Within SevenNet-0 (machine-learned potential), the (110) surface of tetragonal FeNi$_3$ZnAl$_3$ in P4mm, #99 (6.2-Å-thick slab) is found to have a surface energy of 1.47 J/m2. The (110) surface of RuCoAl2 in P4/mmm (8.2 Å film) was studied in PBEsol, where its surface energy equals 2.47 J/m2. Within optB88-vdW, the (11$\bar{2}$0) surface of rhombohedral ordered Sc$_{0.75}$Al$_{0.25}$N in R$\bar{3}$m, #166 (7.7-Å-thick slab) (remark: doubtful: it includes the strain energy of another functional's geometry) is found to have a surface energy of 3.00 J/m2. Within LDA, the (110) surface of B2 CsCl (14.4-Å-thick slab) (remark: doubtful: it includes the strain energy of another functional's geometry) is found to have a surface energy of 0.27 J/m2. The (111) surface of fluorite-type CoSi$_2$ in Fm$\bar{3}$m, #225 (18.4-Å-thick slab) was studied in SevenNet-l3i5 (machine-learned potential), where its surface energy equals 1.33 J/m2. The (001) surface of δ′-Ti$_2$N (4.4-Å-thick slab) was studied in r²SCAN (remark: doubtful: it includes the strain energy of another functional's geometry), where its surface energy equals 1.83 J/m2. Within PBEsol, the (11$\bar{2}$0) surface of WC-type NbN (8.8-Å-thick slab) is found to have a surface energy of 3.22 J/m2. The (100) surface of orthorhombic SnPbGe$_2$ in Pmn2$_1$, #31 (8.8-Å-thick slab) was studied in SevenNet-l3i5 (machine-learned potential), where its surface energy equals 0.44 J/m2. Within r²SCAN, the (010) surface of orthorhombic NiSi in Pmmn, #59 (8.1-Å-thick slab) is found to have a surface energy of 1.76 J/m2. Within PET-OMAD-S (machine-learned potential), the (010) surface of TaMo in Cmmm (6.9 Å film) is found to have a surface energy of 2.79 J/m2. The (11$\bar{2}$0) surface of rhombohedral ordered Mg$_{0.5}$Cd$_{0.5}$Te in R3m, #160 (7.0-Å-thick slab) was studied in LAK (remark: doubtful: it includes the strain energy of another functional's geometry), where its surface energy equals 0.36 J/m2. Within PET-OMAD-S (machine-learned potential), the (010) surface of orthorhombic SnPb$_2$S$_3$ in Immm, #71 (8.8-Å-thick slab) is found to have a surface energy of 0.30 J/m2. Within PET-MAD-S 1.6+D3(BJ) (machine-learned potential), the (100) surface of monoclinic Sc$_2$InN$_3$ in P2$_1$/m, #11 (5.5-Å-thick slab) is found to have a surface energy of 2.97 J/m2. Within optB86b-vdW, the (100) surface of orthorhombic RuSeTe in Pmn2$_1$, #31 (9.8-Å-thick slab) (remark: doubtful: it includes the strain energy of another functional's geometry) is found to have a surface energy of 1.38 J/m2. Within PBE, the (010) surface of orthorhombic HfZr$_2$Ni$_3$Al$_3$ in Amm2, #38 (17.7-Å-thick slab) (remark: doubtful: it includes the strain energy of another functional's geometry) is found to have a surface energy of 2.08 J/m2. The (010) surface of orthorhombic TiNbGe$_2$ in Cmmm, #65 (7.0-Å-thick slab) was studied in MACE-MPA-0 (machine-learned potential), where its surface energy equals 1.02 J/m2. Within r2SCAN+D3(BJ), the (100) surface of Ga2Te5 in I4/m (11.8 Å film) (remark: doubtful: it includes the strain energy of another functional's geometry) is found to have a surface energy of 0.32 J/m2. The (11$\bar{2}$0) surface of CuPt-type In$_{0.5}$Ga$_{0.5}$As (12.5-Å-thick slab) was studied in PBEsol+D3 (remark: doubtful: it includes the strain energy of another functional's geometry), where its surface energy equals 0.75 J/m2. The (110) surface of anatase IrO$_2$ in I4$_1$/amd, #141 (5.5-Å-thick slab) was studied in LDA (remark: doubtful: it includes the strain energy of another functional's geometry), where its surface energy equals 2.02 J/m2. Within PBE, the (010) surface of orthorhombic BiVN$_2$F$_2$ in Cmmm, #65 (15.1-Å-thick slab) is found to have a surface energy of 0.16 J/m2. The (11$\bar{2}$0) surface of trigonal In$_3$P$_2$As in P3m1, #156 (8.3-Å-thick slab) was studied in PBE (remark: doubtful: it includes the strain energy of another functional's geometry), where its surface energy equals 0.54 J/m2. The (100) surface of tetragonal AuTlSe$_2$ in I$\bar{4}$m2, #119 (9.1-Å-thick slab) was studied in PET-OMAD-S (machine-learned potential) (remark: doubtful: the cells may differ in a second way, such as a distortion that only some of them made, so their differences needn't come from the stated change), where its surface energy equals 0.08 J/m2. The (110) surface of Heusler MnRh2Ge in Fm-3m (6.4 Å film) was studied in r²SCAN (remark: doubtful: it includes the strain energy of another functional's geometry), where its surface energy equals 1.56 J/m2. Within r²SCAN, the (11-20) surface of SnGe2Se2Te in P3m1 (6.2 Å film) (remark: doubtful: it includes the strain energy of another functional's geometry) is found to have a surface energy of 0.33 J/m2. The (11$\bar{2}$0) surface of rhombohedral SiC in R$\bar{3}$m, #166 (7.7-Å-thick slab) was studied in PBE, where its surface energy equals 2.40 J/m2. As measured, SiC (phase not stated) has a mean surface energy of 2.8 J/m² (ceramic). The (010) surface of Hg2Zn3S4Se in Imm2 (5.9 Å film) was studied in SCAN (remark: doubtful: it includes the strain energy of another functional's geometry), where its surface energy equals 0.43 J/m2. Within r²SCAN, the (001) surface of orthorhombic GaAl$_2$ in Immm, #71 (8.7-Å-thick slab) (remark: doubtful: it includes the strain energy of another functional's geometry) is found to have a surface energy of 0.99 J/m2. The (11-20) surface of GeSi2C2Sn in P3m1 (7.1 Å film) was studied in PBEsol (remark: doubtful: it includes the strain energy of another functional's geometry), where its surface energy equals 1.03 J/m2. The (010) surface of monoclinic ordered In$_{0.5}$Ga$_{0.5}$P$_{0.25}$As$_{0.75}$ in Cm, #8 (4.1-Å-thick slab) was studied in PW91 (remark: doubtful: it includes the strain energy of another functional's geometry), where its surface energy equals 0.39 J/m2. The (001) surface of FeCo2Se4 in C2/m (10.7 Å film) was studied in PBE, where its surface energy equals 0.93 J/m2. Within EAM (force field), the (001) surface of W2Mo5 in C2/m (5.2 Å film) is found to have a surface energy of 2.84 J/m2. Within PET-OMAD-S (machine-learned potential), the (010) surface of monoclinic ordered GaP$_{0.25}$As$_{0.5}$Sb$_{0.25}$ in Cm, #8 (10.3-Å-thick slab) is found to have a surface energy of 0.62 J/m2.